Computed values

We ran HISS on an O vacancy with added H near the interface of SiO2 on Si(001) (model 2) (0.8 Å into the Si from interface 1) (remark: one site in one model; the passivant doesn't stay bonded at the defect; includes a wider rearrangement of the stack; the same calculation in HSE06 missed its lab check) and found that its transition level above valence band of Si (+1/0) is 0.48 eV and its transition level above valence band of Si (0/-1) is 1.20 eV.